First-principles data

crystal, case, method, remark, quadrupole coupling C_Q of ⁷¹Ga [MHz]
non-crystalline InGaZnO₄ formed by cooling at 270 kelvin per picosecond, "Ga atom (bonded to 4 O; 2.50 Å from the defect) at interstitial H (charge -1; as H on metal; nearest metals Ga at 1.7 Å, Ga at 1.8 Å, Ga at 2.5 Å, In at 2.8 Å and Ga at 3.2 Å)", LAK on r2SCAN geometries, such values missed their lab check; a learned potential made the glass; usually not the lowest form at this charge; includes a lasting rearrangement of the glass, 19.1